Simulation summary

hybrid DFT (HSE06) predicts that Ta2Au (C2/m) has a heat of formation of -0.04 eV per atom.

PET-MAD-S 1.6 (machine-learned potential) gives Hg2Be3SSe4 (R3m) a heat of formation of -0.59 eV per atom.

optPBE-vdW gives MgCd₃S₄ (P2₁/m) a heat of formation of -0.88 eV per atom.

r2SCAN+D3(BJ)-ATM gives C5H4N2Se2 (P21/m) a heat of formation of 0.09 eV per atom.

revTPSS predicts that Y₂SeO₆ (I-42m) has a heat of formation of -2.30 eV per atom.

DFT (r2SCAN) predicts that Cu₄MnTe₃Se (Cm) (remark: doubtful: it includes the strain energy of another functional's geometry) has a heat of formation of -0.22 eV per atom.

SCAN+rVV10 predicts that RhPtAl₂ (Fm-3m) has a heat of formation of -1.24 eV per atom.

MACE-MPA-0+D3(BJ) (machine-learned potential) predicts that C₁₆H₁₂N₈Se₂ (P-1) has a heat of formation of 0.02 eV per atom.

PET-OMat-S (machine-learned potential) gives Co₆Ni₂SiGe₃ (P3m1) a heat of formation of -0.20 eV per atom.

DFT-PBEsol predicts that AgBi₂S₃F (P2₁/m) has a heat of formation of -0.67 eV per atom.

revTPSS gives Co₂B (I4/mcm) (remark: doubtful: it includes the strain energy of another functional's geometry) a heat of formation of -0.29 eV per atom.

r2SCAN+D4 predicts that C₃₈H₅₂N₂Se₂ (P-1) (remark: doubtful: it includes the strain energy of another functional's geometry) has a heat of formation of -0.12 eV per atom.

MS0 predicts that AuAsSe (P2₁/m) (remark: doubtful: it includes the strain energy of another functional's geometry) has a heat of formation of 0.03 eV per atom.

OFR2 predicts that Pd₃Ag₂Bi (Cmmm) has a heat of formation of -0.13 eV per atom.

DFT-PBEsol predicts that LaAu₂Sn (R-3m) has a heat of formation of -0.72 eV per atom.

PET-MAD-S 1.6+D3(BJ) (machine-learned potential) predicts that Al₂Te₃ (I4₁md) has a heat of formation of -0.51 eV per atom. Measurements on Al2Te3 (phase not stated) find a formation enthalpy of -78 kcal/mol (298 K, combustion microbomb calorimetry).

PET-OMat-S (machine-learned potential) predicts that Cu4Ag3In3Sn2 (R3m) has a heat of formation of 0.06 eV per atom.

DFT (r2SCAN) gives AgInSn₅ (P4/mmm) a heat of formation of 0.21 eV per atom.

DFT-PBEsol predicts that LaPd2SbAs (P4/nmm) has a heat of formation of -0.97 eV per atom.

DFT (r2SCAN) gives Rh₂Pt₄In₇Sn (Pm) a heat of formation of -0.45 eV per atom.

DFT (r2SCAN) predicts that Pt₆InAl (P4/mmm) has a heat of formation of -0.58 eV per atom.

DFT-PBEsol gives Mg₄La₂PtLi (Amm2) a heat of formation of -0.33 eV per atom.

BEEF-vdW predicts that MgCd₂SSe₂ (Imm2) has a heat of formation of -0.89 eV per atom.

SCAN+rVV10 gives Rb3ClBr2 (P-3m1) a heat of formation of -2.16 eV per atom.

r2SCAN+D3(BJ) gives C₆H₆ClNO (P2₁) a heat of formation of -0.22 eV per atom.

DFT (LDA) predicts that Sc₄CoAu₂Ga (R-3m) (remark: doubtful: it includes the strain energy of another functional's geometry) has a heat of formation of -0.67 eV per atom.

DFT (r2SCAN) gives Zr₆PtAl₂ (P-62m) a heat of formation of -0.55 eV per atom.

PET-MAD-S 1.6+D3(BJ) (machine-learned potential) predicts that ZnSnCl6 (P3) has a heat of formation of -1.19 eV per atom.

DFT-PBEsol gives MnTaMoIr (F-43m) a heat of formation of -0.18 eV per atom.

DFT-PBEsol predicts that Mg₃ZnO₄ (Cmmm) has a heat of formation of -2.42 eV per atom.

r2SCAN+rVV10 predicts that SrGe2Te3 (P-3m1) has a heat of formation of -0.61 eV per atom.

WC predicts that GaBiTe₂ (R-3m) (remark: doubtful: it includes the strain energy of another functional's geometry) has a heat of formation of -0.20 eV per atom.